When MnRh4Ir (space group Cmmm) is calculated with r²SCAN, the average volume of manganese atoms by Bader partitioning is 9.5 Å^3, the average volume of rhodium atoms by Bader partitioning is 14.1 Å^3 and the average volume of iridium atoms by Bader partitioning is 16.5 Å^3.

When Rb2TlRuCl6 (space group I4/m) is calculated with r2SCAN+rVV10, the average volume of rubidium atoms by Bader partitioning is 29.9 Å^3, the average volume of thallium atoms by Bader partitioning is 28.5 Å^3, the average volume of ruthenium atoms by Bader partitioning is 13.5 Å^3 and the average volume of chlorine atoms by Bader partitioning is 31.2 Å^3.